Simulation summary

[vdW-DF-cx] AcBr2I (Cmcm): calculated direct gap E_g,dir = 2.995 eV
[evGW0@r2SCAN] orthorhombic beryllium silicon nitride, under biaxial strain of -1.6% in the (001) plane (remark: doubtful: the result may have an error that comes from the set-up or the analysis): calculated direct gap E_g,dir = 6.958 eV